DFT results

hybrid DFT (HSE06) gives GeSn2 (P3m1) a theoretical energy gap of 0.00 eV.
DFT-PBEsol predicts that antiperovskite La3AlC has a theoretical energy gap of 0.00 eV.